interstitial N at the asymmetric 52.2° grain boundary (3 -4 0)/(2 -11 10) (Σ75) in fcc Cu, site ranked 30 of 90 from the most stable by a learned potential, 1.04 solute atoms per nm² / DFT (PBEsol) (remark: not checked against measurements) / binding energy relative to the solute's most stable bulk Cu site, negative when bound -0.54 eV